DFT results

## Li2TiN2 (space group #164)
r2SCAN meta-GGA results
high-frequency relative permittivity: 8.82
frequency of the softest optical mode at the Brillouin-zone center: 112 1/cm
ω_max(Γ) with LO–TO splitting: 742 1/cm